DFT results

[LDA] chalcopyrite AgInS2 (space group I-42d), (110) surface, 6.3 Å film: ionization energy = 5.99 eV